* tetragonal ZrO2:S (P42/nmc), 6.25% anion-site substitution, stress-free, Zr32O60S4 cell: r²SCAN+rVV10 (remark: the tetragonal cell is distorted, and is tetragonal only on average) mean bond length of S 2.556 Å